- decomposition of SiH$_3$N(CH$_3$)$_2$* to SiH$_2$N(CH$_3$)$_2$* + H* over silicon-terminated tetragonal WSi$_2$(112) with preadsorbed fluorine (14.5 atoms/nm²), simulation cell of 1.24 nm² in the surface plane: harmonic transition-state theory on optB88-vdW//rev-vdW-DF2 (remark: the same calculation in rev-vdW-DF2 missed its lab check on clean surfaces' barriers; the layer has a lower arrangement that the search missed; the surface itself rearranges; the layer rearranges into a higher form than its reference, and a lower one may exist; may include a further rebuilding of the surface; any barrier to entering the layer is left out; may be too fast, as any rise to the separated fragments isn't counted) log10 of the reaction probability per collision from the gas (300 °C, if the layer doesn't block it) -8.5
- alpha-Al$_2$O$_3$, nitrogen on the oxygen site paired with gallium on the aluminum site, charge 0, spin 1/2, about C1 symmetry, nucleus: Al with 5 O at 1.84 to 2.02 Å and 1 N at 2.03 Å, 2.03 Å from the atom with the most spin: DFT-HSE06 (remark: the isotropic part lacks core polarization) isotropic ²⁷Al hyperfine coupling a 2.81 MHz, axial ²⁷Al hyperfine coupling b (A∥ = a + 2b) 3.60 MHz
- decomposition of surface-bound MoOCl$_4$ to surface-bound MoOCl$_3$ and Cl on Mo(321) with 16.2 coadsorbed B atoms per nm², simulation cell of 1.11 nm² in the surface plane: rev-vdW-DF2 (remark: the search may have missed a lower arrangement of the layer) Mo-Cl distance in the transition state (breaking bond) 3.08 Å, magnitude of the transition state's imaginary frequency (rigid slab) 25 cm-1, net Bader charge on the adsorbate in the transition state -1.60 e, zero-point correction to the forward barrier 0.00 eV
- the reaction 5 Ti(C6H6)2(g) + 6 Si2Cl6(g) → Ti5Si3(s) + 10 C6H6(g) + 9 SiCl4(g): ωB97M(2) with measured sublimation enthalpies and rev-vdW-DF2's formation energy of the solid (remark: the same calculation in ωB97M-V missed its lab check) reaction enthalpy at 298 K -7.67 eV
- the gas-phase ion-pair formation e⁻ + TiCl4(CO) → TiCl3(CO)⁺ + Cl⁻ + e⁻: CCSD(T)//ωB97X-D3(BJ) (remark: not checked against measurements; some of this molecule's thresholds have a large triples correction) thermochemical threshold energy at 0 K 7.84 eV
- amorphous Ga-Zn oxide (Ga:Zn = 5:1), Zn atom (bonded to 4 O at 1.91 to 2.05 Å), defect-free, quenched sample 6: r²SCAN with semicore states (remark: such values missed their lab check; a learned potential made the glass) quadrupole coupling C_Q of ⁶⁷Zn 20.8 MHz
- wurtzite AlN (space group P6$_3$mc, hexagonal), zinc on the aluminum site paired with calcium on the aluminum site, charge +1, spin 3/2, about Cs symmetry, nucleus: N with 3 Al at 1.90 to 1.95 Å and 1 Ca at 2.22 Å, with the most spin, mean of 2 alike: r²SCAN on HSE06 geometries (remark: a state with opposed spins is lower; the ground state is unsure; in a test radical the isotropic part was over 25% off the all-electron value) isotropic ¹⁴N hyperfine coupling a 13.5 MHz, axial ¹⁴N hyperfine coupling b (A∥ = a + 2b) 10.8 MHz
- clean wurtzite ZnO(10$\bar{1}$0), surface O atom (bonded to 3 Zn, and to Sn of the adsorbate; 0.2 Å above the adsorbate-free surface's top heavy atom) beside the adsorbed product of the step Sn(NMe2)4 → Sn(NMe2)3* + NMe2*, adsorbed at a surface density of 0.75 × 10¹⁴ per cm²: r²SCAN ΔSCF on r²SCAN+rVV10 geometries (remark: its lab check passed, but had no case like this; the product may have lower forms) core-level O 1s binding energy (from the vacuum level of the adsorbate-free surface, calibrated to one measured line) 535.68 eV, core-level O 1s binding-energy shift (relative to the substrate's own line) 0.21 eV, initial-state part of the O 1s shift (relative to the substrate's own line) 0.40 eV, final-state (screening) part of the O 1s shift (relative to the substrate's own line) -0.19 eV
- a-SiO$_2$ with 4.1 surface OH sites per nm², band of the Si-O stretch of O bonded to Hf and Si (mixed with the motion of the slab's own bonds; one mode per cell) at the reacting site after the step O-H* + HfCl4 → O-HfCl3* + HCl, lateral cell size 1.5 nm²: rev-vdW-DF2 (remark: one small patch, and a learned potential made the glass; the product may have lower forms) mean length of the stretching bonds 1.599 Å
- oxygen interstitial close to the amorphous SiO$_2$/amorphous InGaZnO$_4$ interface, amorphous InGaZnO$_4$ side of interface no. 1, distance 4.7 Å, bonding environment (1 In, 1 O, 1 Zn) for q = +2 and (1 Ga, 1 In, 1 Zn) for q = -2: DFT-r2SCAN (remark: one site in one model; not converged with the cell's size; the same calculation in HSE06 missed its lab check) effective correlation energy U (charge -1) -0.73 eV
- wurtzite GaN (space group P6$_3$mc, hexagonal), magnesium on the gallium site paired with cadmium on the gallium site, spin state with total moment 1 μB for defect charge -1 and 0 μB for defect charge -2: DD-r²SCAN (remark: the pair isn't bound at some charges; such barriers missed their lab check, and real ones can be far lower) classical capture barrier from the configuration-coordinate curves (electron capture at charge -1) 1.06 eV, Marcus capture barrier (electron capture at charge -1) 1.52 eV, Marcus capture barrier (hole capture at charge -2) 0.39 eV
- Pbcn-phase HfO$_2$ with Ti substituting 12.5% of the cations, epitaxially strained to the (001) plane of the polar phase at 0% biaxial strain, in its own lowest-energy orientation, single Hf$_{28}$Ti$_4$O$_{64}$ SQS: r²SCAN+rVV10 effective coordination number of Ti 5.6, mean bond length of Ti 1.979 Å, effective coordination number of Hf 5.9, mean bond length of Hf 2.090 Å, effective coordination number of O 2.9, mean bond length of O 2.073 Å